CdS2O7 (C2/c) by r2SCAN+rVV10 -> magnetization M 0.00 Bohr magnetons per atom
Mo3Cu2K8O16 (P1) by r2SCAN meta-GGA -> magnetization M 0.00 Bohr magnetons per atom
Mn2Cs2PN (P4mm) by r2SCAN meta-GGA -> cell volume per atom 30.1 Å³ per atom
Pb6MgPr (Fm-3m), element: Mg by PBEsol, harmonic -> PBEsol frequency of the lowest zone-center optical mode (imaginary given as negative) 25 cm⁻¹, GGA-PBEsol frequency of the top Gamma-point phonon excluding the LO shift 125 cm⁻¹, lowest cell-doubling zone-boundary phonon frequency from PBEsol (imaginary frequencies given as negative) 22 cm⁻¹, PBEsol frequency of the most unstable phonon mode (negative, or 0 if no mode is unstable) 0 cm⁻¹, PBEsol highest phonon frequency ω_max 125 cm⁻¹, average phonon frequency (PBEsol) 65 cm⁻¹
Sc3TeI7 (P3m1) by vdW-DF-cx -> formation enthalpy -1.26 eV per atom
Mn2Mg2RbAs3 (P4mm) by r2SCAN meta-GGA -> calculated bandgap 0.92 eV
huntite-type ErFe3B4O12 (R32) by r2SCAN+U (remark: 4f levels left out) -> calculated bandgap 2.71 eV
AlAsO4 (P2/c) by DFT (PBE) -> calculated density 5.02 g/cm^3, energy above the convex hull of competing phases 91 meV/atom, atomization energy per atom 5.03 eV per atom [lab value: AlAsO4 (trigonal, P3121): density 3.359 g/cm³]
PdNaF5 (C2/c) by r2SCAN meta-GGA -> formation enthalpy -1.90 eV per atom
Ga2Se5 (I4/m) by DFT (PBE) -> formation enthalpy -0.39 eV per atom
KTlO2 (R-3m) by DFT (PBE) -> magnetization M 0.00 Bohr magnetons per atom
VO2(B) by r2SCAN meta-GGA -> calculated density 4.07 g/cm^3, energy above the convex hull of competing phases -17 meV/atom, atomization energy per atom 6.09 eV per atom, electronic density of states at the Fermi level N(EF) 0.29 per eV per atom [lab value: density 4.05 g/cm³ (VO2(B)); VO2 (monoclinic, P21/c): cohesive energy 5.9241 eV per atom (0 K)]